DFT results

| Compound | System | Method | Remark | Quadrupole coupling C_Q of ¹¹⁵In [MHz] | Field-gradient asymmetry η |
|---|---|---|---|---|---|
| amorphous oxide with a metal composition of In:Ga:Zn = 4:2:3 | In atom (neighbours O at 2.13, 2.14, 2.18, 2.20, 2.20 and 2.26 Å; nearest metal Ga at 3.04 Å; 3.17 Å from the defect) at interstitial H (charge +1; as a hydroxyl; nearest metals Ga at 2.4 Å, In at 2.7 Å, Ga at 2.8 Å, In at 2.8 Å and In at 2.8 Å) | DFT-r2SCAN | such values missed their lab check, which had only other elements; a learned potential made the glass; the sign means little, as η is near 1 | -40 | 0.90 |